Calculations on a germanium-for-zirconium substitution in ordered Hf0.5Zr0.5O2 (No. 4) (ordered phase of the alloy) with r²SCAN yield a nearest-neighbour Ge–O distance, charge state +2 of 1.84 angstrom, a displacement of Ge from the lattice site in charge state +2 of 0.38 angstrom, a nearest-neighbour Ge–O distance, charge state +1 of 1.89 angstrom, a displacement of Ge from the lattice site in charge state +1 of 0.32 angstrom, a nearest-neighbour Ge–O distance, charge state 0 of 1.88 angstrom and a displacement of Ge from the lattice site in charge state 0 of 0.25 angstrom.

Calculations on a germanium-for-strontium substitution in cubic SrTiO3 (No. 221) with HSE yield a nearest-neighbour Ge–O distance, charge state +2 of 1.83 angstrom, a displacement of Ge from the lattice site in charge state +2 of 1.20 angstrom, a nearest-neighbour Ge–O distance, charge state 0 of 1.99 angstrom and a displacement of Ge from the lattice site in charge state 0 of 0.76 angstrom.